First-principles data

We ran r²SCAN+rVV10 on the reaction NH3(g) + H* → NH2* + H2(g) (exchange with a surface group; the two bonds swap partners) at a surface Si atom on H-covered 4H-SiC(0001) (0.98 nm² cell) and found that its ΔE_ZPE of the intrinsic activation barrier (adsorbed state → TS) is -0.04 eV, its ZPE correction to the transition state energy, referenced to the separated reactants is -0.01 eV, its zero-point correction to E_ads before reaction is 0.02 eV and its ΔZPE of reaction (separated reactants → separated products) is -0.18 eV. When complex of O_Se and an adjacent in-plane V_Se in a free-standing 2H-phase WSe₂ monolayer is calculated with rev-vdW-DF2, the stable charge state at midgap Fermi level is 0.00 e. We ran RPBE//rev-vdW-DF2 on scission of SiHCH₃* into SiCH₃* and H* on the (011) face of IrSi terminated by Si (axes b < a < c) (remark: the saddle has no imaginary mode on a rigid slab) and found that its forward activation barrier from the adsorbed reactant is 0.38 eV. When the removal of one surface atom as InBr3(g) on hydroxylated bixbyite In2O3(111), with 3.4 bridging OH per nm², after replacing 3.4 OH per nm² by Br (1.78 nm² cell) is calculated with r²SCAN+rVV10 (remark: not checked against measurements; an upper bound), the removal energy at the easiest site found, with any ligands taken from the surface is 5.94 eV. When the homogeneous gas reaction MoOCl₄ + NH₃ → Mo(NH₂)(OH)Cl₄ (addition route) is calculated with transition-state theory with Eckart tunneling on ωB97M-V//ωB97X-D3(BJ) (remark: not checked against measurements; may be far slower at low pressure), the base-10 logarithm of the high-pressure-limit probability of reaction per collision at 100 °C is -26.1, the base-10 logarithm of the high-pressure-limit probability of reaction per collision at 200 °C is -21.5, the base-10 logarithm of the high-pressure-limit probability of reaction per collision at 300 °C is -18.5 and the base-10 logarithm of the high-pressure-limit probability of reaction per collision at 400 °C is -16.3. When the elementary step MoO₂F₂* → MoO₂F* + F* on B-covered Mo(110) with 23.2 preadsorbed B atoms per nm² (1.12 nm² cell) is calculated with rev-vdW-DF2, the dTS(Mo-F), breaking bond is 1.95 Å, the absolute value of the transition-state imaginary frequency, frozen slab is 81 cm-1, the net adsorbate charge at the transition state from Bader analysis is -0.15 e and the zero-point energy correction to the forward activation energy is -0.01 eV. When H/IrAl(110), CsCl-type substrate, one adsorbed H atom per cell (101 Å² surface cell) is calculated with r²SCAN + Boltzmann transport (remark: this method missed its lab check on pure metals; a wider cell would probably scatter more), the non-specularity 1 − p of electron scattering (0 if specular) is 0.311, the direction-averaged (ρ − ρ_bulk)·d per surface of a thick film is 13.49 μΩ cm nm, the Δρ·d per surface, thick-film limit, I ∥ [001] is 6.49 μΩ cm nm, the Δρ·d per surface, thick-film limit, I ∥ [11̄0] is 20.27 μΩ cm nm, the diffuse scattering cross section per defect is 6.3 Å² and the surface-defect resistivity increase times thickness, referred to the clean surface, per 1 nm⁻² of defects is 2.75 μΩ cm nm. We ran rev-vdW-DF2 on the formation of Al(CH₃CH(CH₂)CH₃)Cl* and CH₃CH(CH₂)CH₃* from Al(CH₃CH(CH₂)CH₃)2Cl* on the Al-terminated (110) facet of γ-phase TiAl (remark: this method missed its lab check; no saddle, as the path falls straight to the products; the top lies below the separated reactants or products) and found that its top of the proposed energy profile, referenced to the adsorbed reactant is -0.09 eV and its E_max(proposed path) − E(gas-phase reactant) is -1.62 eV. When the gas-phase reaction YCp2Ph → YCp2 + Ph is calculated with PBE0-D3(BJ) (remark: not checked against measurements), the BDE_298 is 330.5 kJ mol⁻¹ and the ΔS(298 K, 1 bar) for the reaction is 175 J/(mol K). When Sn substituting for Ga, with H added, near the a-Al₂O₃/a-InGa₃Zn₂O₈ interface (2.2 Å into the amorphous InGa3Zn2O8 from interface 1) is calculated with HISS (remark: one site in one model; not checked against measurements), the energy required to remove the H atom to a free atom, with the Fermi level at the VBM of amorphous InGa₃Zn₂O₈ is 5.95 eV, the binding energy Eb referenced to an isolated H atom, positive for a bound state, for the Fermi level at the middle of the amorphous InGa₃Zn₂O₈ band gap is 4.04 eV and the Eb(H) at EF = EC of a-InGa₃Zn₂O₈ (vs. free H atom, Eb > 0 means bound) is 2.14 eV. When aqueous [B(OH)F2-OSiH3]⁻ (before any attack on the bond shown by the dash) is calculated with ωB97M-V/SMD//B3LYP-D4 (remark: continuum solvation is poor at so high a charge), the WBI of the B–O bond to the leaving group is 0.78, the net atomic charge of the boron centre from intrinsic atomic orbitals is 1.00 e, the q_IAO(leaving O) is -0.93 e, the E(HOMO) is -10.496 eV and the E(LUMO) (may correspond to a diffuse state) is 0.838 eV. We ran r²SCAN+rVV10 on the V_W vacancy in freestanding 1L-WS₂ (2H phase) at biaxial strain ε = +2% (tensile) (remark: such values missed their lab check) and found that its ε(-1/-2) − Ev is 1.80 eV, its Ec − ε(-1/-2) is -0.33 eV and its defect level ε(-1/-2) with respect to the vacuum level is -4.02 eV. We ran r²SCAN+rVV10 on CH2 adsorbed on amorphous SiO2 with 4.1 OH per nm² (coverage 0.69 per nm², intact) (remark: one small patch, and a learned potential made the glass; the surface is metastable, as it has a lower form; at best metastable, as a reacted form is lower in r2SCAN+rVV10) and found that its q_ads (Bader, net) is 0.01 e, its adsorption-induced vacuum level shift is -0.07 eV and its adsorbate magnetic moment, Hirshfeld spin analysis, magnitude is 1.93 Bohr magnetons. When the gas-phase reaction PMe3 + NH3 → PMe2(NH2) + CH4 is calculated with CCSD(T)//PBE0-D3(BJ) (remark: not checked against measurements; the barrier from the reactants' complex may be much higher), the one-step barrier height in enthalpy at 298 K with respect to the free reactants is 289.7 kJ mol⁻¹. We ran rev-vdW-DF2 with HSE06 band edges on a substitutional Co impurity at the Al site (CoAl) in AlN (aluminum nitride) (with the pure elements as reservoirs) (remark: not checked against measurements) and found that its formation energy ΔEf with the Fermi level at the center of the bandgap is 4.92 eV and its most stable charge state with the Fermi level at midgap is -1 e. We ran r²SCAN-D4//PBE0-D3(BJ) on the gas-phase reaction [Ca(NMe2)2]2 → 2 Ca(NMe2)2 (remark: not checked against measurements) and found that its ΔH_diss(298 K) is 260.9 kJ mol⁻¹. We ran r²SCAN+rVV10 on the reaction Hf* + 4 F* + 2 Hhfac(g) → Hf vacancy + HfF2(hfac)2(g) + 2 HF(g) at a top Hf atom (originally bonded to 5 F and 1 O) on a-HfO₂ surface, F surface density 6.7 nm⁻² (1.19 nm² cell) (remark: this method missed its lab check on which materials etch; one patch of a glass that a learned potential made; the surface is metastable, as it has a lower form) and found that its net reaction energy per atom removed is 3.79 eV. We ran rev-vdW-DF2 on an ordered monolayer of the phosphonic acid C18H39O3P (R-PO(OH)2 → RPO3H* + ½ H2, R = octadecyl) on (100) face of bare copper (3.94 molecules per nm², 1 per cell) (remark: this kind of calculation missed its lab check; such changes were mostly too negative) and found that its change in work function after coating (Δφ) is -1.45 eV. We ran B2GP-PLYP-D3(BJ)//ωB97X-D3(BJ) on the gas-phase ion-pair formation e⁻ + RuCpCl → RuCl⁺ + Cp⁻ + e⁻ (remark: not checked against measurements) and found that its thermochemical reaction threshold ΔE(0 K) is 11.11 eV. We ran LC-ωPBE-D3(BJ)/SMD//B3LYP-D4 with no outer waters on the aqueous conversion of [Cu(H3SiO4)(H2O)] (linear, singlet, ligand bound by 1 O, protonated at O ×3) to [Cu(H3SiO4)(H2O)2] (T-shaped, singlet, ligand bound by 1 OH, protonated at O ×2 and coordinated O) (balanced by liquid water; ligand, in any protonation state: silicate) (remark: not checked against measurements) and found that its standard Gibbs energy change at 25 °C is 38.1 kJ mol⁻¹. When the band of the antisymmetric N-H stretch of hydrogen-bonded NH2 bonded to Si (one mode per cell) at the reacting site after the step N-H* + Hf(NEtMe)4 → N-Hf(NEtMe)3* + HNEtMe on β-Si3N4(0001) with 6.0 NH2 and 6.0 NH per nm² (1.5 nm² cell) is calculated with rev-vdW-DF2 (remark: the product may have lower forms), the average bond length for the stretching mode is 1.020 Å. We ran DFT-r2SCAN on a substitutional Na impurity at the Zn site (NaZn) in ZnO (zinc oxide) (in its lowest form at each charge) (remark: not checked against measurements) and found that its relaxation volume in charge state -1 with the Fermi level at the valence band maximum is 4.1 Å³, its relaxation volume in charge state -1 with the Fermi level at the conduction band minimum is 2.4 Å³, its biaxial strain coefficient of the formation energy ((001) plane, tensile strain positive) in charge state -1, Fermi energy at the valence-band maximum is -40 meV/% and its slope of defect formation energy vs. tensile strain, uniaxial stress along [100], charge -1, Fermi level at the valence band edge is -11 meV/%. When a dangling bond on an As atom back-bonded to one As, one Ga and one In, near the interface between Al₂O₃ and In₀.₅Ga₀.₅As(001) terminated by As (0.9 Å into the In0.5Ga0.5As from interface 1, the upper As-terminated (001) face of In0.5Ga0.5As against Al2O3) is calculated with DFT-HSE06 (remark: one site in one model; the carrier is trapped on other atoms nearby; this method failed its lab check on Si and SiC), the ET,vert(0→-1) − EV(In₀.₅Ga₀.₅As) is 0.70 eV, the reorganization energy in the final charge state, q = 0 → -1 is 0.55 eV, the ET,vert(-1→0) − EV(In₀.₅Ga₀.₅As) is -0.29 eV, the reorganization energy in the final charge state, q = -1 → 0 is 0.43 eV and the mass-weighted displacement ΔQ between charge states 0 and -1 is 6.4 amu^½ Å. We ran HSE06 on r²SCAN geometries on an O atom (of a hydroxyl; neighbours Ga at 1.91 Å (which has 3 O), In at 2.31 Å (6 O), In at 2.44 Å (5 O); H at 1.016 Å; 1.02 Å from the defect) at interstitial H (charge -1; as a hydroxyl; nearest metals Ga at 2.3 Å, Ga at 2.6 Å, In at 2.9 Å, Ga at 2.9 Å and Zn at 3.0 Å) in amorphous phase of InGaZnO₄ (270 K/ps quench) (remark: such values missed their lab check; a learned potential made the glass; metals trap two of the electrons, and in HSE06 such forms are almost never as stable as charge +1; includes a lasting rearrangement of the glass) and found that its C_Q(¹⁷O) is 4.96 MHz and its EFG asymmetry parameter η is 0.62. When the initial uptake of bis(tert-butylimido)bis(dimethylamido)molybdenum after the inhibitor bis(dimethylamino)dimethylsilane (100 Pa; a layer with a one-molecule gap in each cell wherever it stays) on bare Mo(110) versus amorphous Si₃N₄ with 4.3 NH₂ and 4.3 NH per nm² (precursor at 10 Pa) is calculated with transition-state theory on optB88-vdW//r²SCAN+rVV10 (no better than guessing on published processes) (remark: r2SCAN+rVV10 missed its lab check on sticking probabilities; first steps on ideal surfaces, not a film's selectivity; one patch of a glass that a learned potential made; the slab has a lower form; this approach missed its lab check on selectivity; uptake on Mo(110) is rough), the log10 of the Mo(110)/Si₃N₄ uptake rate ratio at 150 °C is 2.7. When gaseous IrCp(NH3) (name: ammine(cyclopentadienyl)iridium) is calculated with B2GP-PLYP-D3(BJ)//ωB97X-D3(BJ) (remark: the singlet is spin-contaminated, so the true gap is probably about twice this), the singlet–triplet splitting ΔEST (singlet minus triplet, no ZPE) is 0.25 eV. When Rh(CH₂CHCH₂)₃ + Si₂H₆ → Rh(CH₂CHCH₂)₂(SiH₃) + SiH₃CH₂CHCH₂ (silylation, gas phase) is calculated with r²SCAN-D4//ωB97X-D3(BJ) (remark: not checked against measurements), the enthalpy of reaction at 298 K is -36.4 kJ mol⁻¹. When an O atom (bonded to 1 Ga and 2 Zn; 3.85 Å from the defect) at an O vacancy (charge +2; the missing O was bonded to 1 In and 3 Zn; nearest metals Zn at 2.2 Å, In at 2.4 Å, Zn at 2.8 Å, Ga at 3.0 Å and Zn at 3.0 Å) in amorphous 1:3:6 indium-gallium-zinc oxide is calculated with HSE06 on r²SCAN geometries (remark: such values missed their lab check; a learned potential made the glass), the C_Q(¹⁷O) is 5.47 MHz. We ran PBEsol ΔSCF on r²SCAN+rVV10 geometries on a surface O atom (bonded to 3 Ru; level with the surface's top heavy atom; one of 4 alike) of Ru(0001), with a quarter layer of O in hcp hollows (2×2) and found that its binding energy Eb of the oxygen 1s level with respect to the Fermi energy after calibration to one experimental line is 530.45 eV. When vacant O site in amorphous In–Ga–Zn oxide (In:Ga:Zn = 10:1:1) (177-atom sample no. 3) is calculated with DFT-r2SCAN (remark: a learned potential made the glass; not checked against measurements), the all-O-site mean energy relative to the global minimum found, q = +2, each site only locally optimized is 1.53 eV and the standard deviation of the energy over all O sites at charge +2, each only locally relaxed is 0.62 eV. We ran transition-state theory with Eckart tunneling on ωB97M-V//ωB97X-D3(BJ) on the gas-phase abstraction AlH(CH3)2 + CH3 → Al(CH3)2 + CH4 and found that its base-10 logarithm of the limiting high-pressure rate constant k∞ in cm³ molecule⁻¹ s⁻¹ at 100 °C is -14.7, its base-10 logarithm of the limiting high-pressure rate constant k∞ in cm³ molecule⁻¹ s⁻¹ at 200 °C is -14.4, its base-10 logarithm of the limiting high-pressure rate constant k∞ in cm³ molecule⁻¹ s⁻¹ at 300 °C is -14.2 and its base-10 logarithm of the limiting high-pressure rate constant k∞ in cm³ molecule⁻¹ s⁻¹ at 400 °C is -14.0. When near-interfacial V_O defect containing 2 added F atoms, a-Al₂O₃ on a-InGaZn₄O₇ (1.9 Å into the amorphous Al2O3 from interface 1) is calculated with TASK (remark: one site in one model; one charge is only metastable; the glass itself may hold the carrier; the same calculation in HSE06 missed its lab check), the (+2/+1) charge transition level above the a-InGaZn₄O₇ VBM is -0.80 eV and the (+1/0) charge transition level above the a-InGaZn₄O₇ VBM is -0.37 eV.